Simulation summary

Within r²SCAN+rVV10, Rb₃Np₃VS₈ (R3̄m, No. 166) is found to have a magnetic moment of 0.87 μ_B/atom.
Within DFT (r2SCAN), Ce2Fe2O5S2 (I4/mmm) is found to have a magnetic moment of 0.00 μ_B/atom.
Within DFT (r2SCAN), Li₂CuZnF₈ (Cmmm, No. 65) is found to have a magnetic moment of 0.19 μ_B/atom.
Within DFT (r2SCAN), Ba₈Au₂P (C2/m, No. 12) is found to have a magnetic moment of 0.09 μ_B/atom.
Na₃CeRh₂Se₆ (C2/m, No. 12) was studied in DFT (r2SCAN), where its magnetic moment equals 0.08 μ_B/atom.
MnFe₄Ru (F4̄3m, No. 216) was studied in DFT (r2SCAN), where its magnetic moment equals 1.22 μ_B/atom.
Within DFT (r2SCAN), Ba₃HfIr₂O₉ (P6₃/mmc, No. 194) is found to have a magnetic moment of 0.00 μ_B/atom.
Within r²SCAN+rVV10, KMnNpSe₃ (P2₁/m, No. 11) is found to have a magnetic moment of 0.00 μ_B/atom.
Within DFT (r2SCAN), Y₃FeAl₃Ge₂ (P6̄2m, No. 189) is found to have a magnetic moment of 0.00 μ_B/atom.
Pb₄Os₆O₁₉ (I23, No. 197) was studied in DFT (r2SCAN), where its magnetic moment equals 0.00 μ_B/atom.
Ba₂Mg (P4/mmm, No. 123) was studied in DFT (r2SCAN), where its magnetic moment equals 0.01 μ_B/atom.
TiTaCo (Fddd, No. 70) was studied in DFT (r2SCAN), where its magnetic moment equals 0.10 μ_B/atom.
Na₂FeInO₄ (P2/m, No. 10) was studied in r²SCAN+U, where its magnetic moment equals 0.00 μ_B/atom.
Ra₂Cu₃O₄Cl₂ (I4/mmm, No. 139) was studied in DFT (r2SCAN), where its magnetic moment equals 0.08 μ_B/atom.
Mn₂PaF₁₁ (C2/c, No. 15) was studied in r²SCAN+U, where its magnetic moment equals 0.00 μ_B/atom.
Within r²SCAN+U, FeAu₂InO₆ (C2/c, No. 15) is found to have a magnetic moment of 0.00 μ_B/atom.